First-principles data

At the DFT (r2SCAN) level, La2NiIn (P4/mmm) shows a states at the Fermi level of 0.68 per eV per atom.
According to DFT (r2SCAN), MnInZrSe3 (Cmcm) has a states at the Fermi level of 0.33 per eV per atom.